Within transition-state theory on ωB97M-V//r2SCAN+rVV10, the reaction O-H* + HfCl4 → O-HfCl3* + HCl at a full inhibitor layer of aniline (bound by aniline → C6H6N* + H*; 1.4 per nm²), less one molecule per cell, on dried a-SiO2 substrate with strained Si exposed at the surface and free OH at 1.4 groups/nm² (1.45 nm² cell, gas at 10 Pa) (remark: not checked against measurements; one patch of a glass that a learned potential made; the slab has a lower form; with estimated vibrations) is found to have a log10 of the net rate per site in s⁻¹, ignoring competing reactions (150 °C) of -3.2, a log10 of the net rate per site in s⁻¹, ignoring competing reactions (250 °C) of -0.4 and a log10 of the net rate per site in s⁻¹, ignoring competing reactions (350 °C) of -0.2.